First-principles data

zircon (ZrSiO4), Pt at the Zr position (Pt_Zr)
functional: hybrid DFT (HSE06)
remark: this charge state isn't settled
minimum Pt–O interatomic distance in charge state +2: 1.95 Å
Pt dopant offset from the lattice site at q = +2: 0.46 Å
minimum Pt–O interatomic distance in charge state +1: 1.96 Å
Pt dopant offset from the lattice site at q = +1: 0.44 Å
minimum Pt–O interatomic distance in charge state 0: 1.96 Å
Pt dopant offset from the lattice site at q = 0: 0.46 Å

rhombohedral LaAlO3 [R-3c], Pt on La's site
functional: DFT (r2SCAN)
minimum Pt–O interatomic distance in charge state +3: 1.98 Å
Pt dopant offset from the lattice site at q = +3: 0.86 Å
minimum Pt–O interatomic distance in charge state +1: 1.92 Å
Pt dopant offset from the lattice site at q = +1: 0.91 Å
minimum Pt–O interatomic distance in charge state 0: 2.07 Å
Pt dopant offset from the lattice site at q = 0: 0.87 Å

paratellurite (TeO2), Pt in an interstitial position (Pt_i)
functional: hybrid DFT (HSE06)
remark: this charge state isn't settled
minimum Pt–O interatomic distance in charge state +4: 1.94 Å
minimum Pt–O interatomic distance in charge state +2: 1.97 Å
minimum Pt–O interatomic distance in charge state 0: 1.98 Å
minimum Pt–O interatomic distance in charge state -2: 2.04 Å
minimum Pt–O interatomic distance in charge state -3: 2.05 Å